Compound	Symmetry	Theory	Distance to the convex hull [meV per atom]	Density [g/cc]
Fe1 Na1 O3 Rb2	Cmme	r²SCAN+U	0.0	4.07